Calculated properties

Compound & System & Theory & Remark & Result \\
\hline
W(110) (clean surface) & reaction Hf(OtBu)4 → C16H35HfO4* + H* (by C-H scission; Hf(OtBu)4 = tetrakis(tert-butoxo)hafnium) at a full inhibitor layer of butanethiol (bound by BuSH → C4H9S* + ½ H2; 6.1 per nm²), less one molecule per cell,, slab cell with a surface area of 1.48 nm² & r²SCAN+rVV10 & not checked against measurements; the reference layer relaxed to a lower form & apparent activation energy relative to the separated reactants 1.91 eV; E_TS − E_IS, with the adsorbed state as initial state (IS) 2.85 eV; ΔE‡ shift of the TS level by the inhibitor (inhibited − uninhibited, best site on each) 4.82 eV; reaction energy before product desorption, relative to the separated reactants 1.18 eV \\
Ru(0001) (clean surface) & reaction HfCp2Me2 → Hf(C5H5)Me2* + C5H5* (HfCp2Me2 = bis(cyclopentadienyl)dimethylhafnium) at a full inhibitor layer of bis(dimethylamino)dimethylsilane (bound by SiMe2(NMe2)2 → SiC6H17N2* + ½ H2; 1.9 per nm²), less one molecule per cell,, slab cell with a surface area of 1.57 nm² & rev-vdW-DF2//r²SCAN+rVV10 & not checked against measurements; an unconfirmed saddle & apparent activation energy relative to the separated reactants -0.21 eV; E_TS − E_IS, with the adsorbed state as initial state (IS) 1.03 eV \\
Cu(111) (clean surface) & reaction Ru(EtCp)2 → C14H17Ru* + H* (by C-H scission; Ru(EtCp)2 = bis(ethylcyclopentadienyl)ruthenium) at a full inhibitor layer of 1,2,4-triazole (bound by triazole → C2H2N3* + ½ H2; 5.4 per nm²), less one molecule per cell,, slab cell with a surface area of 1.48 nm² & optB88-vdW//r²SCAN+rVV10 & not checked against measurements; an unconfirmed saddle; the inhibitors move aside, over an unknown barrier & apparent activation energy relative to the separated reactants 1.39 eV; E_TS − E_IS, with the adsorbed state as initial state (IS) 2.33 eV; ΔE‡ shift of the TS level by the inhibitor (inhibited − uninhibited, best site on each) 1.22 eV \\
a-HfO2 with a surface OH coverage of 6.7 per nm² & reaction [C8H17S]* + Hf(NMe2)4 → NMe2* + [C8H17S]Hf(NMe2)3 (Hf(NMe2)4 = tetrakis(dimethylamido)hafnium) at a full inhibitor layer of 1-octanethiol (bound by OctSH + OH* → C8H17S* + H2O; 4.2 per nm²), less one molecule per cell,, slab cell with a surface area of 1.19 nm² & r²SCAN+rVV10 & not checked against measurements; from a constrained structure, not a true saddle; one patch of a glass that a learned potential made; the products lie above the transition state & apparent activation energy relative to the separated reactants -0.17 eV \\
pristine (100) surface of TiN & reaction [C7H6O]* + Ru(tmm)(CO)3 → [C7H6O]Ru(tmm)(CO)2* + CO (Ru(tmm)(CO)3 = tricarbonyl(trimethylenemethane)ruthenium) at a full inhibitor layer of benzaldehyde (bound by benzaldehyde → benzaldehyde*; 2.2 per nm²), less one molecule per cell,, slab cell with a surface area of 1.78 nm² & r²SCAN+rVV10 & not checked against measurements; from a constrained structure, not a true saddle & apparent activation energy relative to the separated reactants 0.47 eV; E_TS − E_IS, with the adsorbed state as initial state (IS) 1.50 eV \\
a-SiO2 with a surface OH coverage of 4.1 per nm² & reaction [C4H12NSi]* + CoCp(CO)2 → [C4H12NSi]Co(C5H5)(CO)* + CO (CoCp(CO)2 = dicarbonyl(cyclopentadienyl)cobalt) at a full inhibitor layer of bis(dimethylamino)dimethylsilane (bound by SiMe2(NMe2)2 + H* → SiC4H12N* + C2H7N; 2.1 per nm²), less one molecule per cell,, slab cell with a surface area of 1.45 nm² & optB88-vdW//r²SCAN+rVV10 & not checked against measurements; one patch of a glass that a learned potential made; the reference layer relaxed to a lower form; the slab has a lower form & apparent activation energy relative to the separated reactants 1.10 eV; E_TS − E_IS, with the adsorbed state as initial state (IS) 1.97 eV; reaction energy before product desorption, relative to the separated reactants 0.97 eV; E(separated products) − E(separated reactants) 1.17 eV \\